amorphous InGaZnO4 of low density (5.53 g/cm³), O atom (neighbours Ga at 1.82 Å (which has 3 O), In at 2.18 Å (5 O), In at 2.18 Å (6 O); 3.13 Å from the defect) at an O vacancy (charge +1; the missing O was bonded to 3 In and 1 Ga; nearest metals In at 1.7 Å, Ga at 2.0 Å, In at 2.5 Å, In at 2.5 Å and Zn at 3.3 Å) / LAK on r2SCAN geometries (remark: a learned potential made the glass; this form is never the stable one in HSE06) / s-orbital spin population in the atom's PAW sphere 0.004 electrons / spin-up minus spin-down p occupancy of the atom's PAW sphere 0.059 electrons